Calculations on inverse spinel CuGa2O4 in Imma with r2SCAN+U (on a learned potential's structures, which DFT didn't relax again where its forces were small, with any size correction from that potential's own relaxations) yield an E_m(V_O) along the lowest-barrier path of 0.94 eV. With r2SCAN+U (on a learned potential's structures, which DFT didn't relax again where its forces were small, with any size correction from that potential's own relaxations), we obtain for SrCu3Sn4O12 in Im-3 an E_m(V_O) along the lowest-barrier path of 0.97 eV. Calculations on Li5Mn2Fe3O10 in C2/c (ion: O, by: vacancy, directions: 1) with r2SCAN+U (on a learned potential's structures, which DFT didn't relax again where its forces were small, with any size correction from that potential's own relaxations) (remark: here with no correction for the supercell's size) yield an E_m(V_O) along the lowest-barrier path of 1.38 eV. Calculations on trigonal barium nickel tantalate (Ba₃NiTa₂O₉) in P-3m1, trigonal with r2SCAN (on a learned potential's structures, which DFT didn't relax again where its forces were small, with any size correction from that potential's own relaxations) yield an E_m(V_O) along the lowest-barrier path of 0.88 eV.